Simulation summary

compound & symmetry & case & theory & result \\
\hline
Sc$_{4}$Ru$_{2}$NiGa & R$\bar{3}$m, #166 & - & HSE03 & DOS near E$_{F}$ (about ±0.4 eV) 0.415 states/eV per atom \\
YAl6 & P4/nbm & Sr substituting for Y, 1 in 4 & HISS & DOS near E$_{F}$ (about ±0.4 eV) 0.216 states/eV per atom \\
U2N2S & P-3m1 & neutral N interstitial, 30-atom cell & r2SCAN & DOS near E$_{F}$ (about ±0.4 eV) 0.753 states/eV per atom; electron spin polarization in an energy window around E$_{F}$ 97.00 %; net magnetic moment of the simulation cell (spin only) 21 Bohr magnetons; largest local magnetic moment (spin contribution) 1.545 Bohr magnetons \\
SrY$_{3}$Co & R$\bar{3}$m, #166 & nickel incorporated on the cobalt sublattice (Ni$_{Co}$), 1 in every 7 substituted & PBEsol & DOS near E$_{F}$ (about ±0.4 eV) 1.273 states/eV per atom \\
RuPdGaAl & F$\bar{4}$3m, #216 & - & PBEsol & DOS near E$_{F}$ (about ±0.4 eV) 0.384 states/eV per atom; polycrystalline shear modulus in the Voigt-Reuss-Hill approximation 72.46 GPa; modulus of elasticity (Hill average) 193.9 GPa; elastic stiffness constant C$_{11}$ 256.5 GPa; elastic stiffness constant C$_{12}$ 170.4 GPa; elastic stiffness constant C$_{44}$ 102.7 GPa \\
Ti$_{8}$PdSi$_{2}$Sb$_{4}$ & C2, #5 & neutral oxygen at an interstitial site (O$_{i}$), 30-site supercell & HSE06 & DOS near E$_{F}$ (about ±0.4 eV) 0.506 states/eV per atom \\
TiRhPdCu & Pmmm, #47 & - & r2SCAN & DOS near E$_{F}$ (about ±0.4 eV) 0.376 states/eV per atom \\
Cs$_{2}$Lu$_{2}$Bi$_{2}$S & I4/mmm, #139 & neutral vacant cesium site (Va$_{Cs}$), 35-site supercell & HSE06 & DOS near E$_{F}$ (about ±0.4 eV) 0.264 states/eV per atom \\
Ga$_{3}$Al$_{3}$N$_{5}$Sb & P3m1, #156 & oxygen incorporated on the nitrogen sublattice (O$_{N}$) (site 1 of 5), O doping level: 20% & LDA & DOS near E$_{F}$ (about ±0.4 eV) 0.099 states/eV per atom \\
YZn2Ga2 & P4/nmm & neutral Ga vacancy (4-fold site), 30-atom cell & GAM & DOS near E$_{F}$ (about ±0.4 eV) 0.338 states/eV per atom \\
Co7Al12 & P-1 & Zn substituting for Al (site 4 of 6), 1 in 24 & r2SCAN & DOS near E$_{F}$ (about ±0.4 eV) 0.436 states/eV per atom; electron spin polarization in an energy window around E$_{F}$ -16.30 %; net magnetic moment of the simulation cell (spin only) 4.784 Bohr magnetons; largest local magnetic moment (spin contribution) 1.246 Bohr magnetons \\
IrSn & P$\bar{3}$m1, #164 & - & HISS & DOS near E$_{F}$ (about ±0.4 eV) 0.291 states/eV per atom \\
Ta3ReSe8 & Imm2 & - & r2SCAN & DOS near E$_{F}$ (about ±0.4 eV) 0.365 states/eV per atom \\
MgPt$_{2}$Ga & I4/mmm, #139 & - & r2SCAN & DOS near E$_{F}$ (about ±0.4 eV) 0.238 states/eV per atom \\
YNb2Pd9 & P4/mmm & neutral Pd vacancy (site 2 of 4), 24-atom cell & HSE06 & DOS near E$_{F}$ (about ±0.4 eV) 0.481 states/eV per atom \\
PtAgCu$_{6}$ & P4/mmm, #123 & - & rev-vdW-DF2 & DOS near E$_{F}$ (about ±0.4 eV) 0.291 states/eV per atom \\
Sn2S3Te & P3m1 & - & LDA & DOS near E$_{F}$ (about ±0.4 eV) 0.243 states/eV per atom \\
D019 WIr3 & P63/mmc & - & HSE12 & DOS near E$_{F}$ (about ±0.4 eV) 0.396 states/eV per atom \\
HfFeB$_{4}$ & Cmmm, #65 & neutral vacant boron site (Va$_{B}$) (site 3 of 3), 24-site supercell & r²SCAN+rVV10 & DOS near E$_{F}$ (about ±0.4 eV) 0.327 states/eV per atom \\
TiTaAl$_{4}$ & Cmcm, #63 & neutral nitrogen at an interstitial site (N$_{i}$), 36-site supercell & HSE06 & DOS near E$_{F}$ (about ±0.4 eV) 0.350 states/eV per atom \\
ZrIrAs & P31m, #157 & neutral vacant arsenic site (Va$_{As}$) (next to 6 Ir and 3 Zr), 27-site supercell & r2SCAN & DOS near E$_{F}$ (about ±0.4 eV) 0.423 states/eV per atom \\
PtAgCuAl$_{3}$ & Pmm2, #25 & iron incorporated on the copper sublattice (Fe$_{Cu}$), 1 in every 4 substituted & BLYP & DOS near E$_{F}$ (about ±0.4 eV) 0.449 states/eV per atom; electron spin polarization in an energy window around E$_{F}$ -12.11 %; net magnetic moment of the simulation cell (spin only) 1.479 Bohr magnetons; largest local magnetic moment (spin contribution) 1.703 Bohr magnetons \\
Mo$_{6}$CoPt & P4/mmm, #123 & neutral vacant cobalt site (Va$_{Co}$), 32-site supercell & PBEsol & DOS near E$_{F}$ (about ±0.4 eV) 0.996 states/eV per atom; electron spin polarization in an energy window around E$_{F}$ -5.51 %; net magnetic moment of the simulation cell (spin only) 1.758 Bohr magnetons; largest local magnetic moment (spin contribution) 0.613 Bohr magnetons \\
TaN & P-62m & Ag substituting for Ta (3-fold site), 11.1% Ag & HSE06 & DOS near E$_{F}$ (about ±0.4 eV) 0.186 states/eV per atom \\
Sr2CuO2ClBr & I4mm & - & AM05+U & DOS near E$_{F}$ (about ±0.4 eV) 0.128 states/eV per atom \\
tetragonal Nb$_{4}$N$_{3}$ & - & - & r2SCAN & DOS near E$_{F}$ (about ±0.4 eV) 0.379 states/eV per atom \\
TaVCr$_{4}$Mo$_{2}$ & P$\bar{4}$m2, #115 & - & r2SCAN & DOS near E$_{F}$ (about ±0.4 eV) 0.599 states/eV per atom \\
Ta$_{3}$Ru$_{4}$Cu & Pmmm, #47 & neutral copper antisite on the tantalum site (Cu$_{Ta}$) (8-fold site), 32-site supercell & PBEsol & DOS near E$_{F}$ (about ±0.4 eV) 0.520 states/eV per atom \\
AuCu$_{2}$AlS$_{4}$ & I$\bar{4}$2m, #121 & neutral sulfur antisite on the gold site (S$_{Au}$), 32-site supercell & MS-PBEl & DOS near E$_{F}$ (about ±0.4 eV) 0.596 states/eV per atom \\
Sc$_{3}$Cu & Immm, #71 & neutral copper self-interstitial (Cu$_{i}$), 36-site supercell & SG4 & DOS near E$_{F}$ (about ±0.4 eV) 1.192 states/eV per atom \\
RbPdCuF$_{5}$ & Imma, #74 & neutral palladium antisite on the copper site (Pd$_{Cu}$), 32-site supercell & PBEsol & DOS near E$_{F}$ (about ±0.4 eV) 0.342 states/eV per atom; electron spin polarization in an energy window around E$_{F}$ -50.31 %; net magnetic moment of the simulation cell (spin only) 0.431 Bohr magnetons; largest local magnetic moment (spin contribution) 1.126 Bohr magnetons \\
Co6Ga5Al & Cmmm & - & N12 & DOS near E$_{F}$ (about ±0.4 eV) 0.600 states/eV per atom \\